- CdP4 in P2_1/c, using the MgP4 cell parameters: DFT-PBEsol calculated direct gap Eg,dir 0.330 eV; vs observed: unstrained CdP4 (monoclinic, P21/c): band gap 1.0 eV
- BiSb3P4O4 in P1: M06-SX calculated direct gap Eg,dir 1.753 eV